Simulation summary

We ran PBE0-D3(BJ) on gaseous [GaH2(OH)]2 and found that its coordination bond length Ga-H, central atom to ligand is 1.547 Å, its coordination bond length Ga-O, central atom to ligand is 1.959 Å, its IAO atomic charge at the Ga center is 0.72 e, its atoms-in-molecules (AIM) charge of the central Ga atom is 1.46 e and its r(M···M) between the two central atoms is 2.949 Å.
We ran ωB97X-D3(BJ) on gaseous GaHBr2 (name: dibromohydridogallium) and found that its d(Ga–H) is 1.544 Å, its distance from central Ga to ligand Br is 2.264 Å, its bromine–gallium–bromine angle is 116 deg and its Br–Ga–H angle is 122 deg.
When gaseous GaHFCl⁺ (doublet, cation of: chlorofluorohydridogallium) is calculated with ωB97X-D3(BJ), the d(Ga–H) is 1.513 Å, the d(Ga–F) is 1.700 Å, the d(Ga–Cl) is 2.429 Å, the Cl–Ga–F angle is 91 deg, the Cl–Ga–H angle is 113 deg and the F–Ga–H angle is 156 deg.
We ran ωB97X-D3(BJ) on gaseous GaH2(NH2) (name: amidodihydridogallium) and found that its distance from central Ga to ligand H is 1.559 Å, its d(Ga–N) is 1.815 Å, its hydrogen–gallium–hydrogen angle is 126 deg and its H–Ga–N angle is 117 deg.
When gaseous GaH2(SiMe3) is calculated with PBE0-D3(BJ), the coordination bond length Ga-H, central atom to ligand is 1.568 Å, the coordination bond length Ga-Si, central atom to ligand is 2.412 Å, the IAO atomic charge at the Ga center is 0.29 e and the atoms-in-molecules (AIM) charge of the central Ga atom is 0.81 e.
We ran ωB97X-D3(BJ) on gaseous GaHBr⁻ (singlet, anion of: bromohydridogallium) and found that its d(Ga–H) is 1.705 Å, its d(Ga–Br) is 2.562 Å and its Br–Ga–H angle is 93 deg.
We ran ωB97X-D3(BJ) on gaseous GaHI (name: hydridoiodogallium) and found that its d(Ga–H) is 1.595 Å, its d(Ga–I) is 2.486 Å and its H–Ga–I angle is 117 deg.
When gaseous GaH3(CO)⁻ (doublet, anion of: carbonyltrihydridogallium) is calculated with ωB97X-D3(BJ), the distance from central Ga to ligand H is 1.607 Å, the d(Ga–C) is 2.123 Å, the smallest C–Ga–H bond angle is 104 deg, the maximum bond angle θ(C-Ga-H) is 109 deg, the minimum bond angle θ(H–Ga–H) is 112 deg and the largest H–Ga–H bond angle is 113 deg.
When gaseous [GaH]2 is calculated with PBE0-D3(BJ), the coordination bond length Ga-H, central atom to ligand is 1.865 Å, the IAO atomic charge at the Ga center is 0.17 e, the atoms-in-molecules (AIM) charge of the central Ga atom is 0.50 e and the r(M···M) between the two central atoms is 3.014 Å.
We ran ωB97X-D3(BJ) on gaseous GaH2(OH) (name: dihydrido(hydroxo)gallium) and found that its distance from central Ga to ligand H is 1.553 Å, its d(Ga–O) is 1.790 Å, its hydrogen–gallium–hydrogen angle is 128 deg, its smallest H–Ga–O bond angle is 114 deg and its maximum bond angle θ(H-Ga-O) is 117 deg.
When gaseous GaH2Br⁺ (doublet, cation of: bromodihydridogallium) is calculated with ωB97X-D3(BJ), the distance from central Ga to ligand H is 1.529 Å, the d(Ga–Br) is 2.523 Å, the Br–Ga–H angle is 102 deg and the hydrogen–gallium–hydrogen angle is 156 deg.
When gaseous GaH3(OMe2) (name: (dimethyl ether)trihydridogallium) is calculated with ωB97X-D3(BJ), the distance from central Ga to ligand H is 1.576 Å, the d(Ga–O) is 2.133 Å, the minimum bond angle θ(H–Ga–H) is 118 deg, the largest H–Ga–H bond angle is 120 deg, the smallest H–Ga–O bond angle is 96 deg and the maximum bond angle θ(H-Ga-O) is 98 deg.